Computed values

DFT-r2SCAN run on V₃W₄Mo₄(801̄) (C2/m, monoclinic) finished: work function = 4.71 eV
DFT-r2SCAN run on NiRhP(101) (P4/nmm, tetragonal), without spin polarization finished: work function = 4.74 eV
DFT-r2SCAN run on Ca₂Pd₆Sb(202̄5) (R3̄m, rhombohedral) finished: work function = 3.99 eV
DFT-r2SCAN run on SrNbO₃(101) (Pnma, orthorhombic) finished: work function = 2.76 eV
DFT-r2SCAN run on ScIrAl (Pnma), (101) surface finished: work function = 3.71 eV
DFT-r2SCAN run on Sc₂MgN(101̄4) (R3̄m, rhombohedral) finished: work function = 3.26 eV
DFT-r2SCAN run on ThHf₄N₆(130) (Cmcm, orthorhombic) finished: work function = 1.85 eV
DFT-PBEsol run on Zr5NiSb3 (P63/mcm), (10-10) surface, no spin finished: work function = 4.14 eV
DFT-PBEsol run on La4Ir (I41/amd), (101) surface finished: work function = 2.79 eV
DFT-r2SCAN run on Nb₆Mo₅Os(013) (Immm, orthorhombic) finished: work function = 3.79 eV
DFT-r2SCAN run on ZrCuSi(201) (Pnma, orthorhombic) finished: work function = 3.87 eV
DFT-r2SCAN run on Y2Cu2In (P4/mbm), (201) surface finished: work function = 3.46 eV